Computed values

CH$_3$ on MeCp-covered Ir(111) (MeCp coverage 1.9 nm⁻²), 1.61 nm² surface supercell
functional: rev-vdW-DF2
d$_{min}$(C–Ir), adsorbate C to surface Ir: 2.12 Å
adsorbate C–H bond length: 1.10 Å